| crystal | space group | case | functional | remark | result |
|---|---|---|---|---|---|
| HfO2 | Pca21 | N on O's site, on the O site with 4 Hf neighbours at a mean 2.18 Å, net spin 0 μB at charge +5 and 1 μB at charge +4, in a metastable form at charge +5 | HISS | it has rearranged away from the named sites; one charge is never the lowest (negative U); an unsure charge correction; a lower structure may be missing; the host itself traps this carrier about as well; this method missed its lab check | (4+/5+) charge transition level above the VBM 0.53 eV; (4+/5+) charge transition level below the CBM 6.44 eV |
| InGaZnO4 (IGZO) | P2/m, No. 10 | substitutional Au impurity at the Ga site, Ga and Zn ordered in rows, charge -1, spin 1/2, about Cs symmetry, nucleus: Ga with 5 O at 1.91 to 1.97 Å, 3.12 Å from the atom with the most spin | PBEsol on HSE06 geometries | the isotropic part lacks core polarization | isotropic hyperfine parameter a(⁶⁹Ga) -23.1 MHz; b(⁶⁹Ga) (axial hf term, A∥ = a + 2b) 0.80 MHz |